DFT results

ZrNiCuAl (space group P-3m1); vdW-DF-cx; density of states N(E) averaged over approximately E_F ± 0.4 eV 0.539 states/eV per atom
TiFeIrGa (space group F-43m); DFT-LDA; density of states N(E) averaged over approximately E_F ± 0.4 eV 0.362 states/eV per atom
NpGa2 (space group P6/mmm); r2SCAN-L; density of states N(E) averaged over approximately E_F ± 0.4 eV 1.098 states/eV per atom; near-E_F spin polarization 36.32 %; highest spin moment of any atom 3.870 μ_B
ScTiAu2 (space group Pmm2), 1 + 1 superlattice; r²SCAN; density of states N(E) averaged over approximately E_F ± 0.4 eV 0.844 states/eV per atom; near-E_F spin polarization 24.31 %; highest spin moment of any atom 1.280 μ_B
6R-TaS2 (space group R3m); DFT-LDA; density of states N(E) averaged over approximately E_F ± 0.4 eV 0.496 states/eV per atom
InGaAl2N3P (space group R3m), periodic 1/1 multilayer; WC; density of states N(E) averaged over approximately E_F ± 0.4 eV 0.135 states/eV per atom
SrHgBi (space group P63mc); r²SCAN (remark: doubtful); density of states N(E) averaged over approximately E_F ± 0.4 eV 0.399 states/eV per atom; maximum phonon frequency at Γ (simulation cell) 121.9 1/cm
Ca2Al4SnGe (space group Cmmm); HSEsol; density of states N(E) averaged over approximately E_F ± 0.4 eV 0.349 states/eV per atom